Calculated properties

Compound  Space group  Case  Method  Net spin moment of the cell [μB]  Largest spin moment on one atom [μB]
CaGa4O7  C2/c, No. 15  Zn_Ga (site 2 of 2), on 1 of 8 sublattice sites  DFT-PBEsol  1  0.213